Simulation summary

DFT-HSE06 run on pyrochlore Y2Ge2O7 finished: ΔEf = -2.71 eV atom⁻¹
DFT-r2SCAN run on ZrGe2O6 (space group Pbcn) finished: ΔEf = -2.44 eV atom⁻¹
DFT-HSE06 run on lithium calcium phosphide LiCaP (space group Pnma) finished: ΔEf = -1.14 eV atom⁻¹
DFT-r2SCAN run on Mg2C3 (space group C2/m) finished: ΔEf = 0.11 eV atom⁻¹; vs lab value: Mg2C3 (Pnnm): formation enthalpy = 79.5 kJ/mol (298 K)
DFT-r2SCAN run on AgCuCdSiTe4 (space group I-4) finished: ΔEf = -0.23 eV atom⁻¹
DFT-r2SCAN run on monoclinic Li2SnO3 (space group C2/c) finished: ΔEf = -2.06 eV atom⁻¹
DFT-r2SCAN run on zirconium nitride Zr4N5 (space group C2/m) finished: ΔEf = -1.85 eV atom⁻¹
DFT-r2SCAN run on Hf4SiN3 (space group P6_3/mmc) finished: ΔEf = -1.53 eV atom⁻¹
DFT-r2SCAN run on hafnium boride HfB (space group Cmcm) finished: ΔEf = -0.78 eV atom⁻¹; vs lab value: HfB (phase not stated): formation enthalpy = -47 kcal/mol (298 K)
DFT-r2SCAN run on zirconium niobium carbide Zr3NbC4 (space group R-3m) finished: ΔEf = -0.92 eV atom⁻¹
DFT-r2SCAN run on D019 Fe3Sn (space group P63/mmc) finished: ΔEf = 0.06 eV atom⁻¹
r²SCAN+rVV10 run on ScOF (space group P4/mmm) finished: ΔEf = -3.95 eV atom⁻¹